Computed values

InGaZnO₄ (amorphous, low density, 4.75 g/cm³), O atom (bonded to 2 In, 1 Ga and 1 Zn at 1.87 to 2.22 Å), defect-free, quenched sample 4 by r2SCAN with semicore states (remark: such values missed their lab check; a learned potential made the glass) -> ¹⁷O NMR quadrupolar coupling parameter C_Q -2.28 MHz